Crystal & Space group & System & Method & Remark & Result \\
\hline
WNb₂S₅Se & Cm & atomically thin sheet, 1 layer & OFR2 & doubtful & vacuum work function 5.87 eV \\
RuWO5 & Amm2 & P substituting for O (next to 2 Ru and 1 W), 1 in 20 & r²SCAN & - & electronic DOS in a window of about ±0.4 eV centered on the Fermi energy 0.229 states/eV per atom \\
FeCo2Ni2 & I4mm & Pd substituting for Co (next to 8 Co and 4 Fe), 1 in 18 & r²SCAN & - & lattice parameter a 2.486 Å; cell parameter along the c axis 17.74 Å; average nearest-neighbor distance at the 12-coordinate dopant site 2.549 Å; volumetric strain based on volume per atom 1.034 % \\
BiAg₃Au₄ & Pmma & Li(Au) (site 1 of 2), 1 in 16 & HSE12s & - & electronic DOS in a window of about ±0.4 eV centered on the Fermi energy 0.235 states/eV per atom \\